Simulation summary

Compound, Space group, Functional, Result, measured
CuGeTeO6, #15, r2SCAN and HSE06, ion-clamped dielectric constant 3.92; ionic permittivity 6.45; refraction index 1.98; birefringence Δn 0.135; sub-gap reflectivity R 0.108; electronic polarizability αe 11.5 Å³ per formula unit, -
Ba3TeO6, #14, DFT-HSE06, ion-clamped dielectric constant 3.54; refraction index 1.88; birefringence Δn 0.016; sub-gap reflectivity R 0.094; electronic polarizability αe 18.7 Å³ per formula unit, -
Ca2BiAlO6, P21/c, DFT-HSE06, ion-clamped dielectric constant 4.06; refraction index 2.02; birefringence Δn 0.013; sub-gap reflectivity R 0.113; electronic polarizability αe 14.1 Å³ per formula unit, -
cubic K2SiF6, #225, DFT-r2SCAN, ion-clamped dielectric constant 1.86; ionic permittivity 3.12; refraction index 1.36; birefringence Δn 0.000; sub-gap reflectivity R 0.024; electronic polarizability αe 6.92 Å³ per formula unit, "refractive index 1.3391 (I1_1 type, at 589 nm)"
delafossite CuInO2, #166, DFT-HSE06, ion-clamped dielectric constant 4.35; refraction index 2.09; birefringence Δn 0.172; sub-gap reflectivity R 0.124; electronic polarizability αe 6.89 Å³ per formula unit, -
Fe9O10, #2, DFT-HSE06, ion-clamped dielectric constant 5.72; refraction index 2.39; birefringence Δn 0.308; sub-gap reflectivity R 0.168; electronic polarizability αe 28.9 Å³ per formula unit, -
weberite-type Pr3NbO7, -, DFT-HSE06, ion-clamped dielectric constant 4.37; refraction index 2.09; birefringence Δn 0.017; sub-gap reflectivity R 0.124; electronic polarizability αe 20.4 Å³ per formula unit, -
CoAlO3, R-3, r2SCAN+U, ion-clamped dielectric constant 5.03; ionic permittivity 4.79; refraction index 2.24; birefringence Δn 0.038; sub-gap reflectivity R 0.147; electronic polarizability αe 5.84 Å³ per formula unit, -
Sc2GeTe4, #12, r2SCAN and r2SCAN+rVV10, ion-clamped dielectric constant 15.2; ionic permittivity 32.7; refraction index 3.89; birefringence Δn 0.338; sub-gap reflectivity R 0.350; electronic polarizability αe 40.6 Å³ per formula unit, -
Sr2Ti6O13, #12, r2SCAN+U and HSE06, ion-clamped dielectric constant 6.19; ionic permittivity 33.5; refraction index 2.49; birefringence Δn 0.637; sub-gap reflectivity R 0.182; electronic polarizability αe 39.4 Å³ per formula unit, -
BaCr(PO4)2, #12, DFT-HSE06, ion-clamped dielectric constant 3.66; refraction index 1.91; birefringence Δn 0.313; sub-gap reflectivity R 0.098; electronic polarizability αe 17.8 Å³ per formula unit, -
CaTi2O2(PO4)2, #43, DFT-HSE06, ion-clamped dielectric constant 3.57; refraction index 1.89; birefringence Δn 0.185; sub-gap reflectivity R 0.095; electronic polarizability αe 18.8 Å³ per formula unit, -